Calculated properties

bare a-Al₂O₃, etch step *AlCl + HCl(g) → *AlCl-Cl + H (on 1 Cl) (HCl splitting its H-Cl bond; once the site has reacted with 1 HCl), initial-state d(Al–O) = 1.71, 1.79, 1.82 Å, d(Al–Cl) = 2.11 Å, 1.11 nm² surface cell
functional: rev-vdW-DF2//r2SCAN+rVV10
remark: not checked against measurements; one patch of a glass that a learned potential made; other bonds change too
energy of the same dissociation from the separated reactants to its lowest product found, which may be bonded otherwise than in the equation: -0.87 eV